crystal & symmetry & method & compression modulus [GPa] & experiment \\
\hline
Ag2Ga2TeSe3 & C2 & r2SCAN+rVV10 & 56 & - \\
pyrochlore Bi2Sn2O7 & Fd-3m & r2SCAN+rVV10 & 180 & - \\
Bi2MgS4 & Fd-3m & r2SCAN+rVV10 & 63 & - \\
S4 Sn3 Sr1 & No. 6 & r2SCAN+rVV10 & 42 & - \\
S2 Sc2 Te1 & No. 71 & r2SCAN+rVV10 & 57 & - \\
magnesium dihydride & No. 61 & r²SCAN & 54 & bulk modulus = 49.8 GPa (AuSn2 type) \\
Ca2Zn15Al2 & R-3m & r²SCAN & 80 & - \\
Ag1 As2 In3 S2 & No. 115 & r2SCAN+rVV10 & 61 & - \\
Ho2 Th1 & No. 166 & r2SCAN+rVV10 & 49 & - \\
Bi1 Sc2 Se1 & No. 187 & r2SCAN+rVV10 & 73 & - \\
rock-salt MgS & Fm-3m & r2SCAN+rVV10 & 82 & bulk modulus = 78.9 GPa \\
F12 H12 Hf1 O4 Ta1 & No. 2 & r2SCAN+rVV10 & 17 & - \\
In1 Ru4 Zr3 & No. 166 & r²SCAN & 193 & - \\
Al3 Mn4 Ti2 & No. 164 & r²SCAN & 91 & - \\
In1 La3 O6 & No. 36 & r²SCAN & 119 & - \\
cubic perovskite cesium tin tribromide & - & r2SCAN+rVV10 & 24 & - \\